First-principles data

When Pt at the Cu position in Ag₃Cu (P6̄m2) (substituted fraction x = 1/9) is calculated with PBEsol, the average DOS within approximately ±0.4 eV of the Fermi level is 0.283 states/eV per atom.